Calculated properties

At the r2SCAN+rVV10 level, a freestanding (010)-oriented Hf0.5Zr0.5O2 thin film 2 cation layers thick, cut from the ferroelectric orthorhombic Pca2_1 phase (polar axis c, Hf and Zr in alternating planes, in-plane lattice relaxed, areas as cut, bare) (remark: not checked against measurements; the film left that phase as it relaxed, and what it became depends on the search) shows an ε_min (in-plane principal, vs. bulk, tensile > 0) of -10.30 %, a larger in-plane principal strain ε_1 (ε_1 ≥ ε_2) with respect to the bulk lattice, tensile positive of 7.71 % and an energy gain on in-plane lattice relaxation of 489.0 meV per cation.